Calculated properties

| Compound | Case | Method | Remark | κ$_{L}$ (300 K, massless defect, IFC perturbation only) [W/m·K] |
|---|---|---|---|---|
| 4H-SiC | interstitial molybdenum atom (Mo$_{i}$), 4H, charge q = 0, n$_{def}$ = 1 × 10²⁰ cm⁻³, isotropic average | PBEsol (partly with r²SCAN force constants) + T-matrix and Boltzmann transport | the same calculation in r2SCAN missed its lab check; from a small supercell, whose images affect the defect strongly; the force constants are rough | 241 |